Computed values

3R-gallium selenide, 2D sheet, 1-layer slab; LDA (remark: doubtful: it includes the strain energy of another functional's geometry); formation energy -0.54 eV per atom
Ta2NbGe6 [C222], (001) facet, 20.5 Å thick layer; r²SCAN; work function 4.44 eV
Ni3Sn4 [C2/m], (110) facet, 3.9 Å thick layer; r²SCAN; computed band gap 0.00 eV [expt.: bulk Ni3Sn4 (C2/m): band gap = 0 eV (metallic, no gap)]
Au3Cu2BiIn2Sn [P3m1]; PBE (remark: doubtful: the cell and its end members may not have kept one structure); energy of mixing from Au3Bi3In2Sn and Au3Cu3In2Sn in the P3m1 structure -8.595 meV/atom
RbSn3 [P63/mmc], (0001) facet, 5.4 Å thick layer; PBEsol; mean distance to the nearest neighbour 3.237 Å; distance between the film's outermost nuclei 3.323 Å; shortest distance between two atoms 3.033 Å
Fe2CoNi [P4/mmm], (110) facet, 6.0 Å thick layer; r²SCAN; density of states within about 0.2 eV of the Fermi level 0.639 states/eV per atom; spin polarisation near the Fermi level -42.60 %; largest spin moment on one atom 3.084 μB
In2GaSb3 [I-4m2], Cd substituting for Ga, 1 in 5; PBE; lattice constant a 4.615 Å; lattice constant c 19.53 Å; mean distance from the doped site to its 4 nearest neighbours 2.857 Å; change in volume per atom 0.835 %
Ti2HfCN2 [P-3m1], (10-10) facet, 8.0 Å thick layer; LDA; density of states within about 0.2 eV of the Fermi level 0.397 states/eV per atom